{"compound": "TaNbO5", "space_group": "I4mm", "method": "DFT (PBE)", "lattice constant a [Å]": 5.274, "lattice constant c [Å]": 9.626, "density [g/cm³]": 4.389, "mean distance to the nearest neighbour [Å]": 1.912}
{"compound": "Hf3ZrS8", "space_group": "C2/m", "system": "+0.8% uniaxial strain along [001]", "method": "PBE+D3(BJ)", "lattice constant a [Å]": 13.11, "lattice constant b [Å]": 3.609, "lattice constant c [Å]": 12.61, "density [g/cm³]": 5.614, "mean distance to the nearest neighbour [Å]": 2.544, "shortest distance from S to its first shell of neighbours [Å]": 2.542}
{"compound": "Fe3PdF8", "space_group": "P1", "method": "PBE+U", "lattice constant a [Å]": 5.249, "lattice constant b [Å]": 5.252, "lattice constant c [Å]": 5.258}
{"compound": "selenium", "space_group": "C2/m", "system": "at 1.5 GPa", "method": "DFT (r2SCAN)", "lattice constant a [Å]": 6.833, "lattice constant b [Å]": 3.781, "lattice constant c [Å]": 5.191, "density [g/cm³]": 5.871, "mean distance to the nearest neighbour [Å]": 2.637, "shortest distance from Se to its first shell of neighbours [Å]": 2.614, "lab value": "Se (phase not stated) at ambient pressure: density 4.81 g/cm³ (printed as specific gravity)"}